{"compound": "tetragonal Ca2MgCu4", "space_group": "#140", "method": "mBEEF", "remark": "doubtful: it includes the strain energy of another functional's geometry", "ΔHf [eV atom⁻¹]": -0.09}
{"compound": "orthorhombic V3MoGe8", "space_group": "#71", "method": "PBEsol", "ΔHf [eV atom⁻¹]": -0.24}
{"compound": "triclinic Cd6ZnHgS6Te2", "space_group": "#1", "method": "HSE06", "ΔHf [eV atom⁻¹]": -0.62}
{"compound": "monoclinic ordered Al0.5In1.5O3", "space_group": "#8", "method": "r2SCAN", "ΔHf [eV atom⁻¹]": -2.09}
{"compound": "tetragonal KAg2SbSe4", "space_group": "#121", "method": "r2SCAN", "ΔHf [eV atom⁻¹]": -0.45}
{"compound": "tetragonal Ru2Co8In5Ga", "space_group": "#139", "method": "PET-OMat-S (machine-learned potential)", "ΔHf [eV atom⁻¹]": 0.15}
{"compound": "tetragonal ZrTi2C3", "space_group": "#139", "method": "r2SCAN+SOC", "remark": "doubtful: it includes the strain energy of another functional's geometry", "ΔHf [eV atom⁻¹]": -0.97}
{"compound": "orthorhombic Hf2ZrRhAu2Al3", "space_group": "#38", "method": "MACE-MPA-0 (machine-learned potential)", "ΔHf [eV atom⁻¹]": -0.72}
{"compound": "rhombohedral VZn3Ga3", "space_group": "#166", "method": "LDA", "ΔHf [eV atom⁻¹]": -0.14}
{"compound": "tetragonal Pd5Au2Sb", "space_group": "#139", "method": "HSE06", "remark": "doubtful: it includes the strain energy of another functional's geometry", "ΔHf [eV atom⁻¹]": -0.40}
{"compound": "tetragonal K2MnI2Cl4", "space_group": "#139", "method": "LDA", "remark": "doubtful: it includes the strain energy of another functional's geometry", "ΔHf [eV atom⁻¹]": -1.39}
{"compound": "orthorhombic Li3ClI2", "space_group": "#44", "method": "r2SCAN", "ΔHf [eV atom⁻¹]": -1.68}
{"compound": "rhombohedral Ta3V3Rh2", "space_group": "#155", "method": "PBEsol", "ΔHf [eV atom⁻¹]": -0.31}
{"compound": "tetragonal Ta2NiPd11Al2", "space_group": "#139", "method": "PET-OMat-S (machine-learned potential)", "ΔHf [eV atom⁻¹]": -0.58}
{"compound": "orthorhombic SrCaPt2Al6", "space_group": "#38", "method": "PET-OMAD-S (machine-learned potential)", "ΔHf [eV atom⁻¹]": -0.66}
{"compound": "Sc4Co2Cu", "space_group": "R-3m", "method": "MACE-MPA-0 (machine-learned potential)", "ΔHf [eV atom⁻¹]": -0.24}
{"compound": "Ti2NbMo5", "space_group": "I4/mmm", "method": "HSE06", "remark": "doubtful: it includes the strain energy of another functional's geometry", "ΔHf [eV atom⁻¹]": -0.05}
{"compound": "monoclinic Sb2Ga2STe3Se2", "space_group": "#8", "method": "rev-vdW-DF2", "ΔHf [eV atom⁻¹]": -0.24}
{"compound": "cubic Bi4Si3O12", "space_group": "#220", "method": "LDA", "remark": "doubtful: it includes the strain energy of another functional's geometry", "ΔHf [eV atom⁻¹]": -2.36}
{"compound": "trigonal SrZn2F6", "space_group": "#162", "method": "r2SCAN", "ΔHf [eV atom⁻¹]": -3.13}
{"compound": "trigonal Lu2SnCl2", "space_group": "#164", "method": "r2SCAN", "remark": "doubtful: it includes the strain energy of another functional's geometry", "ΔHf [eV atom⁻¹]": -1.59}
{"compound": "rhombohedral ScPt2Zn2Ga2", "space_group": "#166", "method": "r2SCAN", "ΔHf [eV atom⁻¹]": -0.72}
{"compound": "Na2MgCoF6", "space_group": "R3", "method": "PBEsol", "ΔHf [eV atom⁻¹]": -2.64}
{"compound": "tetragonal ordered Hf0.25Zr0.75O2", "space_group": "#89", "method": "TM", "remark": "doubtful: it includes the strain energy of another functional's geometry", "ΔHf [eV atom⁻¹]": -3.55}
{"compound": "monoclinic Zn6Sb3AsO12", "space_group": "#7", "method": "r2SCAN", "ΔHf [eV atom⁻¹]": -1.52}
{"compound": "cubic FeW3", "space_group": "#225", "method": "r2SCAN+rVV10", "remark": "doubtful: it includes the strain energy of another functional's geometry", "ΔHf [eV atom⁻¹]": 0.20}
{"compound": "tetragonal Hf5MnFe4", "space_group": "#123", "method": "r2SCAN", "ΔHf [eV atom⁻¹]": -0.10}
{"compound": "Pb4SnSTe4", "space_group": "Cm", "method": "PET-OMAD-S (machine-learned potential)", "ΔHf [eV atom⁻¹]": -0.38}
{"compound": "trigonal LaPt2PdSi2", "space_group": "#164", "method": "SG4", "remark": "doubtful: it includes the strain energy of another functional's geometry", "ΔHf [eV atom⁻¹]": -1.02}
{"compound": "Ba2YS3", "space_group": "P-3m1", "method": "LDA", "remark": "doubtful: it includes the strain energy of another functional's geometry", "ΔHf [eV atom⁻¹]": -2.33}
{"compound": "monoclinic Ru3Ni2Cu", "space_group": "#5", "method": "r2SCAN", "ΔHf [eV atom⁻¹]": 0.19}
{"compound": "HfTi2Te2Se4", "space_group": "C2/c", "method": "r2SCAN+D3(BJ)", "ΔHf [eV atom⁻¹]": -1.20}